Simulation summary

- Cs2KLa3Te5Se (P1): HISS+SOC (remark: doubtful: it includes the strain energy of another functional's geometry) mixing energy relative to Cs₂KLa₃Te₆ and Cs₂KLa₃Se₆ in the C2/m structure 4.515 meV/atom